Simulation summary

Q: What does HSE give for the aluminum–fluorine complex (AlLa–FO) in A-La2O3 (charge 0, spin 1/2, on the O site with 6 La at a mean 2.73 Å, about C1 symmetry, nucleus: La with 7 O at 2.33 to 2.74 Å, 6.68 Å from the atom with the most spin) (remark: the cell is far too small for this state; the isotropic part lacks core polarization)?
A: The principal ¹³⁹La hyperfine coupling of smallest magnitude is 20.0 MHz, the principal ¹³⁹La hyperfine coupling of second-largest magnitude is 20.9 MHz and the eigenvalue of the ¹³⁹La hyperfine interaction tensor with the largest absolute value is 21.2 MHz.